First-principles data

| crystal | space group | case | functional | remark | result |
|---|---|---|---|---|---|
| hcp Fe | P63/mmc | uniaxial strain ∥ [1-100]: +3%, transverse dimensions constant | DFT-PBEsol | - | density of states within about 0.2 eV of the Fermi energy 1.216 states/eV per atom; Fermi-surface average of vF 3.574 10⁵ m/s; strain energy Es 15.79 meV/atom; axial stress under uniaxial loading (tensile positive) 16.30 GPa |
| ordered Zn0.5Cd0.5Sb4 | P-1 | - | DFT-r2SCAN | doubtful | density of states within about 0.2 eV of the Fermi energy 0.241 states/eV per atom |
| Sn3Bi | I-42d | - | rVV10 | - | density of states within about 0.2 eV of the Fermi energy 0.515 states/eV per atom |
| RuGe | C2/m | uniaxial strain ∥ [001]: +2%, transverse dimensions constant | DFT-PBEsol | - | density of states within about 0.2 eV of the Fermi energy 0.763 states/eV per atom |